{"formula": "Ir(111) with a quarter monolayer of C", "xc": "r²SCAN+rVV10", "remark": "the added element's arrangement is assumed", "d-band center εd (top-layer Ir, vs. EF) [eV]": -2.41}